crystal	symmetry	case	theory	result
HfMo4O16Zr	C2/m	-	PET-OMAD-S (machine-learned potential)	cell volume per atom 16.4 Å³ per atom
C12H11Cl3CoN6	P-1	at 1 GPa	r2SCAN+D3(BJ)	calculated electronic band gap 1.96 eV